Calculated properties

Task: estimate the rev-vdW-DF2 result for S2Se2TiZr (C2/m, monoclinic).
Answer: volume per atom 21.8 Å³ per atom

Q: What does PBEsol give for CoHf5Ru4 (P4/mmm, tetragonal)?
A: The volume per atom is 16.2 Å³ per atom.

Task: estimate the PBEsol result for C2FeP2Ru3Sc2 (Cm, monoclinic).
Answer: volume per atom 13.0 Å³ per atom

Q: What does rev-vdW-DF2 give for S4SnTi (C2/m, monoclinic)?
A: The volume per atom is 21.1 Å³ per atom.

Q: What does PET-MAD-S 1.6+D3(BJ) (machine-learned potential) give for CaIrY (F-43m, cubic)?
A: The volume per atom is 25.5 Å³ per atom.

Q: What does PBEsol give for BiO8SbV2 (Pnc2, orthorhombic)?
A: The volume per atom is 13.1 Å³ per atom.

Q: What does HSEsol+SOC give for Ni5Pd3Cu4Sn4 (Pmmm)?
A: The volume per atom is 13.5 Å³ per atom.

Task: estimate the r2SCAN+D3(BJ)-ATM result for InS2SbSe (P21/m, monoclinic).
Answer: volume per atom 26.6 Å³ per atom